We ran DFT-r2SCAN on an In atom (bonded to 5 O; 3.24 Å from the defect) at an O vacancy holding one H (charge +1; as H on metal; the missing O was bonded to 1 In and 2 Ga; nearest metals Ga at 1.8 Å, Ga at 2.0 Å, In at 2.5 Å, In at 3.2 Å and Zn at 3.2 Å) in a-InGaZnO4 model prepared by cooling at 270 K/ps (remark: such values missed their lab check, which had only other elements; a learned potential made the glass; includes a lasting rearrangement of the glass) and found that its quadrupole coupling C_Q of ¹¹⁵In is 309 MHz and its field-gradient asymmetry η is 0.35.